{"compound": "bixbyite In2O3", "space_group": "Ia-3", "system": "Br on O's site, charge +2, spin 1/2, about C1 symmetry, nucleus: In with 4 O at 2.05 to 2.13 Å and 1 Br at 2.48 Å, 2.54 Å from the atom with the most spin", "method": "DD-PBE0 on HSE06 geometries", "remark": "the isotropic part lacks core polarization", "A_iso(¹¹⁵In) [MHz]": -15.4, "¹¹⁵In dipolar hyperfine coupling T (A∥ = A_iso + 2T) [MHz]": -2.21}
{"compound": "zinc-blende InP", "space_group": "F-43m", "system": "Si on In's site next to interstitial H, charge +1, spin 1/2, about C3v symmetry, nucleus: In with 4 P at 2.55 to 2.56 Å, 6.23 Å from the atom with the most spin, mean of 3 alike", "method": "PBEsol on HSE06 geometries", "remark": "this charge is never the stable one; the isotropic part lacks core polarization", "A_iso(¹¹⁵In) [MHz]": 39.6, "¹¹⁵In dipolar hyperfine coupling T (A∥ = A_iso + 2T) [MHz]": 2.17}